Q: What does mTASK give for CHN$_5$O$_3$ (space group #9) (uniaxial [001] strain of -1.6%) (remark: doubtful)?
A: The direction-averaged hole mass m$_h$ (harmonic mean) is 4.993 m0.